| compound | space group | case | functional | calculated energy gap [eV] |
|---|---|---|---|---|
| intermetallic Ir₅Au | P4/mmm | - | r2SCAN+rVV10 | 0.00 |
| intermetallic V₆CuAu | Pm-3 | - | LDA | 0.00 |
| K₂ZnGeCl₆ | R3 | +3% (10-10) biaxial strain | B3LYP | 5.20 |
| Cu₂ZnSiS₃Te | Cm | - | HISS | 2.39 |